formula, case, functional, remark, nuclear quadrupole coupling constant C_Q of ¹⁷O [MHz]
amorphous InGaZnO4 (cooled at 270 K/ps), "O atom (bonded to 1 In, 2 Ga and 1 Zn; 3.15 Å from the defect) at interstitial H (charge -1; as H on metal; nearest metals Ga at 1.6 Å, Zn at 2.5 Å, Zn at 2.8 Å, Ga at 3.1 Å and Ga at 3.2 Å)", HSE06 on r2SCAN geometries, "such values missed their lab check; a learned potential made the glass; usually not the lowest form at this charge; the sign means little, as η is near 1", -1.06
amorphous InGaZnO_x (In/Ga/Zn molar ratio 4/1/1), "O atom (bonded to 2 In, 1 Ga and 1 Zn at 1.89 to 2.37 Å), defect-free, quenched sample 2", r2SCAN with semicore states, such values missed their lab check; a learned potential made the glass, 1.00